r2SCAN+D3(BJ) gives Bi3S3Te2 (I4/mmm) a DOS within ~0.4 eV of EF of 0.459 states/eV per atom.
LDA predicts that CuCo3Zr8 (C222, no. 21) has a DOS within ~0.4 eV of EF of 1.239 states/eV per atom.
r2SCAN predicts that Zn10Au3AgMg2 (Cm, no. 8) has a DOS within ~0.4 eV of EF of 0.260 states/eV per atom.
OFR2 predicts that Ag4Pt7 (C2/m, no. 12) has a DOS within ~0.4 eV of EF of 0.765 states/eV per atom.
PBEsol gives Mo2VSi3C6 (P3m1, no. 156) (+2% uniaxial strain along [1-100]) a DOS within ~0.4 eV of EF of 0.312 states/eV per atom, an E(ε) − E(0) of 3.750 meV/atom and a longitudinal stress in uniaxial tension (+) or compression (−) of 5.349 GPa.
BEEF-vdW predicts that MoV2Te6 (P-1, no. 2) has a DOS within ~0.4 eV of EF of 0.626 states/eV per atom, a spin polarisation near the Fermi level of 19.71 % and a largest on-site spin moment of 1.103 μB.
r2SCAN predicts that Cu3Mn2Hf (P4/mmm, no. 123) (on the lattice of HfMn2Zn3) has a DOS within ~0.4 eV of EF of 0.680 states/eV per atom, a spin polarisation near the Fermi level of 7.77 % and a largest on-site spin moment of 4.212 μB.
r2SCAN predicts that Ta2TiScO8 (P2, no. 3) has a DOS within ~0.4 eV of EF of 0.239 states/eV per atom, a spin polarisation near the Fermi level of 98.20 % and a largest on-site spin moment of 0.792 μB.
BEEF-vdW gives Ni2Se3S (C2/m, no. 12) (C2/m order with 29% unlike pairs) a DOS within ~0.4 eV of EF of 0.488 states/eV per atom.
LDA predicts that Co7Ir5 (P3m1, no. 156) (remark: not the ground state) has a DOS within ~0.4 eV of EF of 1.217 states/eV per atom, a spin polarisation near the Fermi level of -4.60 % and a largest on-site spin moment of 1.724 μB.
r2SCAN predicts that ReMo3S7Se (P3m1) has a DOS within ~0.4 eV of EF of 0.307 states/eV per atom, a spin polarisation near the Fermi level of 25.02 % and a largest on-site spin moment of 0.582 μB.
HSE06 gives Zn2Rh4TiMg (P4/mmm, no. 123) (P4/mmm order with 67% unlike pairs) a DOS within ~0.4 eV of EF of 0.296 states/eV per atom.
HSE06 predicts that Au6In5 (C2/m) has a DOS within ~0.4 eV of EF of 0.285 states/eV per atom.
rVV10 gives Hf3VS4Te4 (P3m1, no. 156) (+1.2% shear strain between [11-20] and [0001]) a DOS within ~0.4 eV of EF of 0.417 states/eV per atom, a spin polarisation near the Fermi level of 35.41 %, a largest on-site spin moment of 1.384 μB, an E(ε) − E(0) of 0.083 meV/atom and a τ of 0.083 GPa.
r2SCAN predicts that Sn2MnTe4 (C2/m) (spins parallel) has a DOS within ~0.4 eV of EF of 0.433 states/eV per atom, a spin polarisation near the Fermi level of 4.40 % and a largest on-site spin moment of 4.178 μB.
r2SCAN gives Os2Pu (P63/mmc, no. 194) (+0.75% shear strain between [1-100] and [11-20]) a DOS within ~0.4 eV of EF of 1.273 states/eV per atom, a spin polarisation near the Fermi level of 37.46 % and a largest on-site spin moment of 4.571 μB.
PBEsol gives GaCoSrO6 (P-31m, no. 162) (remark: doubtful: two programs disagree under PBEsol) a DOS within ~0.4 eV of EF of 0.692 states/eV per atom, a spin polarisation near the Fermi level of -24.84 %, a largest on-site spin moment of 1.156 μB and a total energy with respect to the P312-ordered phase of 41.27 meV/atom.
PBEsol predicts that NbHf3O8 (Cmmm, no. 65) (+1.5% uniaxial strain along [010]) has a DOS within ~0.4 eV of EF of 0.410 states/eV per atom, an E(ε) − E(0) of 3.347 meV/atom and a longitudinal stress in uniaxial tension (+) or compression (−) of 6.648 GPa.
PBEsol predicts that Pt6IrMn (I4/mmm, no. 139) (+2.4% biaxial strain in the (001) plane, other dimensions held) has a DOS within ~0.4 eV of EF of 1.105 states/eV per atom, a largest on-site spin moment of 4.029 μB, an E(ε) − E(0) of 29.79 meV/atom and an average in-plane normal stress (+ tensile, − compressive) of 12.59 GPa.
r2SCAN predicts that Ni7Mo6 (R-3m, no. 166) (+3% uniaxial strain along [1-100], other dimensions held) has a DOS within ~0.4 eV of EF of 1.177 states/eV per atom, an E(ε) − E(0) of 12.15 meV/atom and a longitudinal stress in uniaxial tension (+) or compression (−) of 10.45 GPa.
BEEF-vdW predicts that Al2Pt6Ni3Ir (P3m1, no. 156) has a DOS within ~0.4 eV of EF of 1.230 states/eV per atom.
LDA predicts that NiSe2 (Pa-3, no. 205) has a DOS within ~0.4 eV of EF of 0.574 states/eV per atom.
LDA gives V6Ta4GeSi (P-3m1, no. 164) a DOS within ~0.4 eV of EF of 1.076 states/eV per atom.
LDA gives ZrCr2Se8 (P-3m1) (on the lattice of ZrMo2Se8) a DOS within ~0.4 eV of EF of 0.733 states/eV per atom.
r2SCAN predicts that RuNi3Nb8 (C2/m, no. 12) has a DOS within ~0.4 eV of EF of 0.950 states/eV per atom, an arithmetic mean of the Voigt and Reuss shear moduli of 44.89 GPa, a polycrystalline Young's modulus (Hill) of 125.1 GPa, a Poisson's ratio (Voigt–Reuss–Hill average) of 0.394, a longitudinal wave velocity of the polycrystalline aggregate of 5.340 km/s and a transverse elastic wave velocity in the polycrystal of 2.238 km/s.
r2SCAN gives HgPd4O8 (R-3m, no. 166) (on the lattice of Pd4ZnO8) a DOS within ~0.4 eV of EF of 0.653 states/eV per atom.
GFN1-xTB (tight binding) gives Mo3ReSSe7 (Pm, no. 6) (remark: doubtful: it relaxed to a cell whose proportions differ from the given one's by over 8%) a DOS within ~0.4 eV of EF of 0.259 states/eV per atom.
r2SCAN predicts that AgNiCo3Nb (Cc, no. 9) has a DOS within ~0.4 eV of EF of 0.843 states/eV per atom, a spin polarisation near the Fermi level of -39.09 % and a largest on-site spin moment of 1.734 μB.
SCAN+rVV10 gives Cu3SbSe4 (Pc, no. 7) a DOS within ~0.4 eV of EF of 0.515 states/eV per atom.
r2SCAN predicts that CdMgSi2As4 (Ama2, no. 40) has a DOS within ~0.4 eV of EF of 0.152 states/eV per atom and a total energy with respect to the I-4-ordered phase of 114.3 meV/atom.
HISS gives NbTa2TiS8 (P2/m, no. 10) a DOS within ~0.4 eV of EF of 0.362 states/eV per atom.
r2SCAN gives Co4Mn3Ge (Cmmm, no. 65) a DOS within ~0.4 eV of EF of 0.662 states/eV per atom, a spin polarisation near the Fermi level of 40.06 %, a largest on-site spin moment of 3.277 μB and a total energy with respect to the I4/mmm-ordered phase of 26.96 meV/atom.